Calculated properties

At the HSE06 level, Gd on In's site in ZnInGaO4 (R3m) (ordered model, neutral) (remark: its small supercell probably lowers the symmetry) shows a distance from Gd to O (the 3 nearest O) of 2.26 Å, a stretching force constant between Gd and O (the 3 nearest O) of 4.8 eV/Å², a distance from Gd to O (the 4th to 6th nearest O) of 2.31 Å and a stretching force constant between Gd and O (the 4th to 6th nearest O) of 3.0 eV/Å².